Calculated properties

compound	space group	functional	remark	highest Γ-point phonon frequency [cm^-1]
AlIn4As2Sb3	Imm2	PET-MAD-S 1.6 (machine-learned potential)	without LO-TO splitting	321
Zr3C2O	C2/m	SevenNet-0 (machine-learned potential)	without LO-TO splitting	573
Tl2PdClBr3	Amm2	PET-OMat-S (machine-learned potential)	without LO-TO splitting	287
HfAu5	Cmmm	SevenNet-l3i5 (machine-learned potential)	without LO-TO splitting	125
intermetallic Sc2RuCo	P4/mmm	GGA-PBEsol	without LO-TO splitting	324
Sc4GeS3	I4/mmm	SevenNet-0 (machine-learned potential)	without LO-TO splitting	273
Hf2Pt2GaBi	I-42d	PET-MAD-S 1.6 (machine-learned potential)	without LO-TO splitting	197
intermetallic BaCa3Pd	P63/mmc	GGA-PBEsol	without LO-TO splitting	190
Ba2Mg6Sn3	P-62m	GGA-PBEsol	without LO-TO splitting	277
cesium copper gold iodide (Cs2CuAuI6)	I4/mmm	PET-OMat-S+D3(BJ) (machine-learned potential)	without LO-TO splitting	252
Ag2SiSe3	P21/c	GGA-PBEsol	without LO-TO splitting	446
Hg2CdSeTe2	Cmc21	Stillinger-Weber (force field)	without LO-TO splitting	234
Pb3MgS2Se2	R3m	PET-MAD-S 1.6 (machine-learned potential)	without LO-TO splitting	282
intermetallic CrFeCoGa	F-43m	GGA-PBEsol	without LO-TO splitting	265
Lu2S2Te	Immm	GGA-PBEsol	without LO-TO splitting	318
BaPdO3	C2/m	MACE-MPA-0+D3(BJ) (machine-learned potential)	without LO-TO splitting	540